According to DFT (r2SCAN), ZrCoAl (Pnma) has a Co–Al nearest-neighbor distance of 2.47 Å and a Zr–Co nearest-neighbor distance of 2.54 Å. At the DFT (r2SCAN) level, NH4YbCl3 (R3) shows a N–H nearest-neighbor distance of 1.03 Å, a H–Cl nearest-neighbor distance of 2.38 Å and an Yb–Cl nearest-neighbor distance of 2.70 Å.